transition-state theory with Eckart tunneling on PBE0-D3(BJ)//ωB97X-D3(BJ) predicts that the gas-phase abstraction TiCpCl3 + H → TiCpCl2 + HCl (remark: not checked against measurements) has a log10 of the bimolecular rate constant in cm³/(molecule·s) at 100 °C (high-pressure limit) of -12.7, a log10 of the bimolecular rate constant in cm³/(molecule·s) at 200 °C (high-pressure limit) of -12.3, a log10 of the bimolecular rate constant in cm³/(molecule·s) at 300 °C (high-pressure limit) of -12.1 and a log10 of the bimolecular rate constant in cm³/(molecule·s) at 400 °C (high-pressure limit) of -11.8.
transition-state theory with Eckart tunneling on PW6B95-D3(BJ)//ωB97X-D3(BJ) predicts that the gas-phase addition reaction of MoO2I2 with HCl giving MoO(OH)ClI2 (remark: not checked against measurements; part of the path wasn't followed, so the barrier may be higher; may be far slower at low pressure) has a log10 of the bimolecular rate constant in cm³/(molecule·s) at 100 °C (high-pressure limit) of -20.9, a log10 of the bimolecular rate constant in cm³/(molecule·s) at 200 °C (high-pressure limit) of -19.4, a log10 of the bimolecular rate constant in cm³/(molecule·s) at 300 °C (high-pressure limit) of -18.4 and a log10 of the bimolecular rate constant in cm³/(molecule·s) at 400 °C (high-pressure limit) of -17.6.